orthorhombic HfZr₂SnO₈ in C222, No. 21; MACE-MPA-0+D3(BJ) (machine-learned potential); incompressibility 159 GPa
hexagonal NaNbS₂ in P6₃/mmc, No. 194, -2.25% (0001) biaxial strain; rVV10; min. optical phonon freq. at Γ (imag. as negative) 55.60 cm⁻¹
GaAlO3 in R3c, -1% uniaxial strain along [0001]; DFT-PBE; energy relative to the unstrained structure 1.071 meV/atom
hexagonal WMoS₄ in P-6m2, No. 187; rev-vdW-DF2; min. optical phonon freq. at Γ (imag. as negative) 28.71 cm⁻¹
In3Al2P4Sb in P1, on the lattice of In3Al2As4Sb; DFT-r2SCAN; min. optical phonon freq. at Γ (imag. as negative) 61.02 cm⁻¹
BaPbSn2O6 in P4/mmm, +1.6% biaxial strain in the (001) plane; HSE06@PBE; computed band-gap energy 2.10 eV
TiVI6 in P-31m, +1% uniaxial strain along [0001]; HSEsol; net spin moment 0.38 μB/atom
monoclinic GaAl₃PAs₃ in Cm, No. 8, +0.8% strain applied along the [010] axis; WC; average volume per atom 22.4 Å³/atom